Computed values

Ge(111), with one H on each top Ge atom, after replacing 4.8 H per nm² by Br, removal of one surface atom as GeBr4(g), 1.25 nm² cell by rev-vdW-DF2//r2SCAN+rVV10 (remark: not checked against measurements; an upper bound) -> lowest removal energy found among the sites, with any ligands supplied by the surface 4.62 eV
BN (F-43m), interstitial Cr diffusion, path: the lowest for long-range travel, charge 0 by PBEsol (remark: not checked against measurements) -> migration barrier E_m 4.37 eV, migration volume (positive if pressure raises the barrier) 1.9 Å^3, minimum ∂E_m/∂ε_biax over orientations, (001) plane, tensile strain positive -228 meV/%, biaxial strain sensitivity of the activation energy for migration, (001) plane, tension positive, signed maximum over orientations 32 meV/%, minimum strain derivative of the migration barrier over orientations, uniaxial stress along [110] (tensile strain positive) -282 meV/%, max. dE_m/dε over orientations (uniaxial stress ∥ [110], tensile ε > 0) 311 meV/%
CdI2-type HfS2, Ag substitutional on Hf (AgHf) by r2SCAN+rVV10 (remark: the spin is unsure) -> number of singly occupied orbitals in the +1 charge state 0.0, number of singly occupied orbitals in the 0 charge state 1, m_loc(Ag), q = 0, PAW-sphere projection 0.15 Bohr magnetons
gas-phase dissociation CoH(cod)⁺ (rearranged) → Co(cod) + H⁺, cod: 1,5-cyclooctadiene by ωB97M-V//ωB97X-D3(BJ) (remark: not checked against measurements; a ground state's spin is unsure; spin-contaminated) -> ΔE_diss(0 K) 9.92 eV
gaseous SnMe3(SiCl3), name: trimethyl(trichlorosilyl)tin by binary-encounter-Bethe (BEB) theory on G0W0 levels//ωB97X-D3(BJ) (remark: not checked against measurements) -> Maxwell-averaged electron ionisation rate coefficient ⟨σv⟩ at T_e = 2 eV 6.1e-16 m³/s, Maxwell-averaged electron ionisation rate coefficient ⟨σv⟩ at T_e = 3 eV 5.4e-15 m³/s, Maxwell-averaged electron ionisation rate coefficient ⟨σv⟩ at T_e = 5 eV 3.7e-14 m³/s, Maxwell-averaged electron ionisation rate coefficient ⟨σv⟩ at T_e = 10 eV 2e-13 m³/s
Al2O3 (R-3c), cleavage through a sheet of Si on Al sites in the (01-12) plane, corundum-type structure, 2.05 Si per nm² or 1 per 2 primitive cells of the plane, neutral cell, cut between atomic planes 1.35 Å apart, with O outermost on both sides by r2SCAN -> decohesion energy without relaxation at a separation of 0.25 Å beyond the equilibrium interplanar spacing 0.592 J m-2, decohesion energy without relaxation at a separation of 0.38 Å beyond the equilibrium interplanar spacing 1.109 J m-2, decohesion energy without relaxation at a separation of 0.45 Å beyond the equilibrium interplanar spacing 1.392 J m-2, decohesion energy without relaxation at a separation of 0.65 Å beyond the equilibrium interplanar spacing 2.148 J m-2, decohesion energy without relaxation at a separation of 0.9 Å beyond the equilibrium interplanar spacing 2.906 J m-2, decohesion energy without relaxation at a separation of 1.4 Å beyond the equilibrium interplanar spacing 3.819 J m-2
Al(Me-amd)Cl2 adsorbed on Al/Ru-terminated RuAl(110), Me-amd: N,N'-dimethylacetamidinate by rev-vdW-DF2 -> d(Al–N) in the adsorbate 1.96 Å, maximum C–N bond distance in the adsorbate 1.47 Å, C-C bond length of the adsorbed species 1.50 Å, maximum Al–Cl bond distance in the adsorbate 2.29 Å
m-WO3(001)-supported Co_4 cluster (bare support), most stable structure that is 3D or stands on the surface by r2SCAN+rVV10 (remark: an atom lies within the surface; the heaped form may be barely stable, or a saddle) -> min. d(Co–Co), intracluster 2.17 Å, shortest distance to a surface O atom 1.88 Å, Σq_Bader over the cluster atoms 2.39 e, cluster net spin magnetic moment from Hirshfeld analysis 8.7 Bohr magnetons, cluster adhesion energy referenced to the unrelaxed gas-phase cluster in its supported shape (positive means bound) 7.51 eV
Ru on Te's site in free-standing monolayer 2H-MoTe2 by HSE06 (remark: such values missed their lab check) -> (1+/0) donor level above the valence band 0.18 eV, (1+/0) donor level below the conduction band 1.39 eV, (+1/0) charge transition level relative to the vacuum level -5.03 eV, (0/1-) acceptor level above the valence band 0.94 eV, (0/1-) acceptor level below the conduction band 0.63 eV, (0/-1) charge transition level relative to the vacuum level -4.28 eV
buckled-dimer Si0.5Ge0.5(100)p(2×2) surface without adsorbates, N atom (bonded to 3 H, and to Si of the surface) of intact adsorbed NH3, surface coverage 0.82 nm⁻² by HSE06 ΔSCF on r2SCAN+rVV10 geometries (remark: one random arrangement of the alloy) -> BE(N 1s) relative to E_vac of the surface prior to adsorption (single-line experimental calibration) 406.72 eV
free-standing (010) slab of polar orthorhombic (Pca21) ZrO2 with 6 cation layers, polarization along c, NH3 adsorbed on both sides, 2 per side per 27 Å² surface cell by HSE06 on r2SCAN+rVV10 geometries (remark: not checked against measurements; the bare film is only metastable) -> [E(slab + n NH3) − E(bare slab) − n E(NH3)]/n -0.981 eV
tetragonal SrTiO3(001) with a SrO top layer, initially bare, after 14.9 HF per nm² are adsorbed, surface unit cell of 1.21 nm² by rev-vdW-DF2//r2SCAN+rVV10 (remark: a rebuilt layer, which a real surface needn't reach) -> ΔE_vac vs. the unmodified surface (referenced to the potential deep in the slab) 2.95 eV